Calculations on a Mo atom (in C10H26MoN3O; bonded to 3 N and O, and to O of the surface) of the adsorbed product of the step O-Mo(NtBu)2(NMe2)* + H2O → O-Mo(NtBu)(NHtBu)(NMe2)(OH)* (earlier: Mo(NtBu)2(NMe2)2 binds at O-H and loses NMe2 as HNMe2) on silanol-terminated SiO₂ (α-cristobalite, (101) face) with 4.9 single ≡Si–OH sites per nm² (θ = 0.61 nm⁻²) with HSE06 ΔSCF on r2SCAN+rVV10 geometries (remark: not checked against measurements; the product may have lower forms; less sure for a transition metal in a compound) yield a core-level Mo 3d5/2 binding-energy shift (relative to Mo bonded to 4 N in gaseous Mo(NtBu)2(NMe2)2) of 1.79 eV.